Calculations on Br4KNa2Tl (space group P2/m, #10) with PBEsol+D3(BJ) (remark: doubtful: it includes the strain energy of another functional's geometry) yield an E_f of -1.61 eV/atom.